First-principles data

With r2SCAN+rVV10, we obtain for YBH4Br2 (I222) an area-normalized exfoliation energy of 12.2 meV Å⁻².